First-principles data

crystal & case & method & remark & transition-state energy (relative to the separated reactants) [eV] & shift of the transition-state energy by the inhibitor (inhibited less uninhibited surface, each at its best site) [eV] \\
\hline
bare TiN(100) & reaction Ru(tmm)(CO)3 → Ru(tmm)(CO)2* + CO* (Ru(tmm)(CO)3 = tricarbonyl(trimethylenemethane)ruthenium) at a full inhibitor layer of imidazole (bound by imidazole → C3H3N2* + ½ H2; 3.9 per nm²), 1.78 nm² cell & optB88-vdW//r²SCAN+rVV10 & not checked against measurements; from a constrained structure, not a true saddle; the inhibitors move aside, over an unknown barrier & 1.08 & 1.65 \\